Simulation summary

Task: estimate the DFT (LDA) result for GaAl3B2As6 [Cm] (-1% biaxial strain in the (001) plane).
Answer: m_e* 0.21 mₑ

Task: estimate the DFT-r2SCAN result for orthorhombic BaSrTi2O6 (BST50) [#25] (+1.6% strain applied along the [001] axis).
Answer: m_e* 0.73 mₑ